Computed values

Formula; Symmetry; Theory; Result
Ta3Ni4; I4/mmm, tetragonal; DFT (PBEsol); lowest optical phonon frequency at Γ (imaginary shown as negative) 78.30 1/cm
Mo4Te7Se; Cm, monoclinic; rev-vdW-DF2; formation energy -0.30 eV/atom
Al3S4; P-43m; OFR2; "near-Fermi-level density of states (DOS, window half-width ≈ 0.2 eV) 0.330 states/eV per atom; ΔE (vs. C2/m phase) 45.10 meV atom⁻¹"
Pt6InSb; P4/mmm, tetragonal; PET-OMat-S (machine-learned potential); lowest optical phonon frequency at Γ (imaginary shown as negative) 58.85 1/cm